Ga substituting for Pb in RbPbAs (P63mc) (1 in 8) was studied in hybrid DFT (HSE06), where its computed widest gap near the Fermi level equals 0.618 eV and its computed gap between filled and empty levels equals 0.000 eV.
Within DFT (PBEsol), HfZrCGe (P-6m2) is found to have a density of states within about 0.4 eV of the Fermi level of 0.348 states/eV per atom.
Within DFT (LDA), Bi4MoWO12 (C2) is found to have a hole mass (harmonic mean over directions) of 2.598 m_e.
K3NbO2S2 (Fmm2) was studied in SCAN (remark: doubtful: it includes the strain energy of another functional's geometry), where its formation energy equals -1.98 eV per atom.
Within DFT (PBEsol), H substituting for N (next to 2 Mg and 4 Zr) in MgZr4N5 (I4/m) (1 in 15) is found to have a density of states within about 0.4 eV of the Fermi level of 0.250 states/eV per atom.
Within DFT (PBEsol), Ag7AuGe2Sb (Cm) is found to have a transverse speed of sound in a polycrystal of 1.355 km/s and an elastic Debye temperature of 175.9 K.
Within DFT (PBEsol), Sb substituting for Si in Co7Si (Fm-3m) (1 in 4) (remark: doubtful) is found to have a net spin moment of the cell of 36.63 μB.
Within DFT (PBEsol), Sn substituting for Sb in TiNb2Sb (P42/mmc) (1 in 8) is found to have a substitution energy of 0.42 eV.
Within r2SCAN+SOC, a (110)-oriented surface of YPtGa4 (Cmcm) (12.2 Å slab) is found to have a density of states within about 0.2 eV of the Fermi level of 0.366 states/eV per atom.
A (010)-oriented surface of Ag2HgSnS3Te (Cm) (8.2 Å slab) was studied in r2SCAN+D3(BJ)-ATM+SOC (remark: doubtful: it includes the strain energy of another functional's geometry), where its surface energy equals 0.37 J/m².
MnFe5PdNi3 (P4mm) was studied in DFT (PBEsol) (remark: doubtful), where its density of states within about 0.4 eV of the Fermi level equals 0.925 states/eV per atom, its spin polarisation near the Fermi level equals -17.50 % and its largest spin moment on one atom equals 2.671 μB.
Vac_O (q = 0) in Ca2BiO4 (Fd-3m) (pure-element reservoirs, 56-atom supercell) was studied in DFT (PBEsol) (remark: doubtful: the cell isn't fully relaxed), where its formation energy equals 1.21 eV.
Within DD-r2SCANH, Vac_P (q = 0) (site 7 of 7) in In3GaAl3P7 (Cm) (42-atom supercell) is found to have a computed widest gap near the Fermi level of 0.372 eV and a computed gap between filled and empty levels of 0.000 eV.
Within hybrid DFT (HSE06), Vac_Ga (q = 0) (site 2 of 2) in InGa6AlN8 (P-4m2) (pure-element reservoirs, 32-atom supercell) (remark: doubtful: it includes the strain energy of another functional's geometry) is found to have a formation energy of 7.58 eV.
ZrRhAl5 (P4/mmm) was studied in PET-MAD-S 1.6 (machine-learned potential), where its elastic constant C44 equals 69.77 GPa and its Poisson's ratio (Hill average) equals 0.230.
Within hybrid DFT (HSE06), Rb substituting for K in KNaSr2Cl6 (R3) (1 in 4) (remark: doubtful: it includes the strain energy of another functional's geometry) is found to have a substitution energy of 0.05 eV.